hafnium nitride (HfN) in Fm3̄m, He trapped at a vacancy of N by r²SCAN+rVV10 on rescaled r²SCAN geometries (remark: not checked against measurements) -> log10 of the vacancies per host atom needed to trap half of the He (100 °C) -11.5, log10 of the vacancies per host atom needed to trap half of the He (400 °C) -6.9, log10 of the vacancies per host atom needed to trap half of the He (800 °C) -4.8
titanium aluminum nitride (TiAlN₂) in I4₁/amd, He trapped at a vacancy of Al by r²SCAN+rVV10 on rescaled r²SCAN geometries (remark: not checked against measurements; the lone vacancy reconstructs, with one Ti atom moved from its own site to a site of Al) -> log10 of the vacancies per host atom needed to trap half of the He (100 °C) -55.1, log10 of the vacancies per host atom needed to trap half of the He (400 °C) -30.5, log10 of the vacancies per host atom needed to trap half of the He (800 °C) -19.2